Simulation summary

| Crystal | Symmetry | System | Method | Remark | Result |
|---|---|---|---|---|---|
| ZrMn$_2$Ge$_2$ | - | (100) thin film, about 8 Å thick (on the ordered crystal's own axes), with Fe for the outermost Mn | DFT-HSE06 | - | density of states within about 0.2 eV of the Fermi energy 0.441 states/eV per atom; spin polarization near the Fermi level -5.81 %; maximum site-projected spin moment 3.333 μ_B |
| Sc2Ti2Sn2O | I4/mmm | - | DFT (LDA) | - | density of states within about 0.2 eV of the Fermi energy 0.843 states/eV per atom |
| tetragonal AlPdZr$_2$ | P4/mmm | (110) facet, 4.2 Å film | DFT (LDA) | - | density of states within about 0.2 eV of the Fermi energy 1.651 states/eV per atom |
| rhombohedral PtRh$_3$Ir$_3$ | R$\bar{3}$ | (10$\bar{1}$1) facet, 11.2 Å film | r²SCAN+SOC | - | density of states within about 0.2 eV of the Fermi energy 1.237 states/eV per atom |
| tetragonal Mn$_3$B$_2$ | P4/mbm | (101) facet, 3.8 Å film | DFT-HSE06 | - | density of states within about 0.2 eV of the Fermi energy 0.242 states/eV per atom; spin polarization near the Fermi level -2.11 %; maximum site-projected spin moment 3.739 μ_B |
| rhombohedral Zn$_2$Pt$_3$Ti$_2$ | R$\bar{3}$m | (10$\bar{1}$1) facet, 11.2 Å film | DFT-HSE06 | - | density of states within about 0.2 eV of the Fermi energy 0.403 states/eV per atom |
| cubic AlRhRuTi | F$\bar{4}$3m | (110) facet, 6.4 Å film | DFT-HSE06 | - | density of states within about 0.2 eV of the Fermi energy 0.337 states/eV per atom |
| tetragonal chromium monosilicide | P4/nmm | - | r²SCAN+SOC | - | density of states within about 0.2 eV of the Fermi energy 0.347 states/eV per atom |
| hexagonal SnZnYb | P6$_3$mc | (10$\bar{1}$0) facet, 15.9 Å film | DFT-HSE06 | doubtful | density of states within about 0.2 eV of the Fermi energy 0.359 states/eV per atom |
| hexagonal SnIrLu | P$\bar{6}$2m | (10$\bar{1}$0) facet, 12.9 Å film | DFT-r2SCAN | doubtful | density of states within about 0.2 eV of the Fermi energy 0.594 states/eV per atom |
| hexagonal Rh$_3$Cr | P$\bar{6}$m2 | (11$\bar{2}$0) facet, 8.0 Å film | DFT-PBEsol | - | density of states within about 0.2 eV of the Fermi energy 1.337 states/eV per atom |
| monoclinic CoIr$_2$ | C2/m | (100) facet, 18.6 Å film | DFT-PBEsol | - | density of states within about 0.2 eV of the Fermi energy 1.271 states/eV per atom; spin polarization near the Fermi level -6.60 %; maximum site-projected spin moment 1.471 μ_B |
| tetragonal In$_4$SbSe$_3$ | I4/mmm | (100) facet, 5.9 Å film | r²SCAN+D3(BJ) | - | density of states within about 0.2 eV of the Fermi energy 0.253 states/eV per atom |
| tetragonal Pd$_3$RuSc$_4$ | P4/mmm | (110) facet, 9.1 Å film | HISS | doubtful | density of states within about 0.2 eV of the Fermi energy 0.416 states/eV per atom |
| tetragonal InAg$_3$ | I4/mmm | - | v2-sregTM | - | density of states within about 0.2 eV of the Fermi energy 0.317 states/eV per atom; average Fermi velocity 11.59 10⁵ m/s |
| tetragonal Au$_6$PdMg | I4/mmm | (100) facet, 10.0 Å film | DFT-r2SCAN | doubtful | density of states within about 0.2 eV of the Fermi energy 0.325 states/eV per atom |
| orthorhombic Ru$_2$WV$_3$ | Cmmm | (010) facet, 12.7 Å film | DFT-HSE06 | - | density of states within about 0.2 eV of the Fermi energy 0.446 states/eV per atom |
| monoclinic Sc$_3$SiSe$_2$ | C2/c | (010) facet, 5.7 Å film | DFT-HSE06 | - | density of states within about 0.2 eV of the Fermi energy 0.456 states/eV per atom |
| orthorhombic Ni$_2$PdB | Cmcm | (001) facet, 13.3 Å film | DFT-HSE06 | - | density of states within about 0.2 eV of the Fermi energy 0.361 states/eV per atom |
| orthorhombic InAuMgCa | Cmc2$_1$ | - | DFT-PBEsol | - | density of states within about 0.2 eV of the Fermi energy 0.431 states/eV per atom; isotropic shear modulus μ (Hill approximation) 23.54 GPa; Hill Young's modulus E$_H$ 62.14 GPa; Poisson's ratio (Hill) 0.320; polycrystalline P-wave velocity 3.613 km/s; transverse sound velocity v$_t$ of the polycrystalline aggregate 1.859 km/s |
| tetragonal InZn$_2$Au$_2$ | P4/mbm | (100) facet, 3.9 Å film | HISS+SOC | - | density of states within about 0.2 eV of the Fermi energy 0.284 states/eV per atom |
| alpha-hafnium | - | (0001) facet, 7.5 Å film | rSCAN | - | density of states within about 0.2 eV of the Fermi energy 1.719 states/eV per atom |
| cubic ordered Ta$_{0.5}$Nb$_{0.5}$W$_{0.5}$Mo$_{0.5}$ | F$\bar{4}$3m | - | rMS-RPBEl | - | density of states within about 0.2 eV of the Fermi energy 0.627 states/eV per atom; average Fermi velocity 7.528 10⁵ m/s |
| orthorhombic Ru$_3$Cr | Pmmn | (100) facet, 8.4 Å film | DFT-PBEsol | - | density of states within about 0.2 eV of the Fermi energy 1.115 states/eV per atom |